Computed values

| crystal | symmetry | case | functional | heat of solution of Ga on W's site [eV] | heat of solution of Ga on W's site at saturation [eV] | change of volume by one atom of Ga on W's site [Å³] |
|---|---|---|---|---|---|---|
| W | Pm-3n, no. 223 | isolated Ga solute atom | DFT-r2SCAN | 0.51 | 0.62 | -2.8 |